First-principles data

formula  symmetry  system  method  surface energy σ [J m⁻²]
LiNbO3-type magnesium titanate  R3c  (11-20)-oriented surface, slab thickness = 7.6 Å  DFT-HSE06  1.42
TiTaW4  Cmmm  (100)-oriented surface, slab thickness = 6.7 Å  DFT-r2SCAN  3.20